{"formula": "InYFr2I6", "sg": "Fm-3m", "xc": "DFT (r2SCAN)", "a [Å]": 12.67, "density [g/cc]": 4.605, "mean NN distance [Å]": 3.342}
{"formula": "Al4CN2O", "sg": "I-42m", "case": "at 9 GPa", "xc": "DFT (r2SCAN)", "a [Å]": 4.321, "c-axis lattice parameter [Å]": 8.838, "density [g/cc]": 3.300, "mean NN distance [Å]": 1.879, "shortest bond length from O to its first coordination sphere [Å]": 1.923, "maximum distance from O to its first-shell neighbors [Å]": 1.923}
{"formula": "LaNbO4", "sg": "I41/a", "case": "-1.5% uniaxial strain along [001]", "measured": "unstrained LaNbO4 (monoclinic, C2/c): density 5.906 g/cm³ (powder, X-ray density, XRD unit cell)", "xc": "DFT (r2SCAN)", "a [Å]": 5.425, "c-axis lattice parameter [Å]": 11.45, "density [g/cc]": 5.830, "mean NN distance [Å]": 1.972, "shortest bond length from O to its first coordination sphere [Å]": 1.867, "maximum distance from O to its first-shell neighbors [Å]": 1.867}
{"formula": "MnCoGa", "sg": "I4mm", "xc": "DFT (PBEsol)", "a [Å]": 2.971, "density [g/cc]": 8.384, "mean NN distance [Å]": 2.481}
{"formula": "Co4HfNbSi4", "sg": "Cmmm", "case": "+2.4% uniaxial strain along [100]", "xc": "DFT (r2SCAN)", "a [Å]": 5.286, "b [Å]": 9.545, "c-axis lattice parameter [Å]": 5.148, "density [g/cc]": 7.921, "mean NN distance [Å]": 2.336, "shortest bond length from Si to its first coordination sphere [Å]": 2.213}
{"formula": "Li4NaNBr2", "sg": "R-3m", "xc": "DFT (r2SCAN)", "a [Å]": 3.821, "c-axis lattice parameter [Å]": 31.36, "density [g/cc]": 2.822, "mean NN distance [Å]": 2.287}
{"formula": "Cd2CaP2", "sg": "P-3m1", "measured": "a = 4.277, c = 7.031 Å (CaAl2Si2 type, X-ray diffraction), density 4.87 g/cm³ (CaAl2Si2 type, X-ray density, X-ray diffraction)", "xc": "DFT (r2SCAN)", "a [Å]": 4.294, "c-axis lattice parameter [Å]": 7.051, "density [g/cc]": 4.821, "mean NN distance [Å]": 2.698}
{"formula": "Al2Mg6Ba", "sg": "P4/mmm", "xc": "DFT (r2SCAN)", "a [Å]": 4.783, "c-axis lattice parameter [Å]": 9.913, "density [g/cc]": 2.468, "mean NN distance [Å]": 2.974}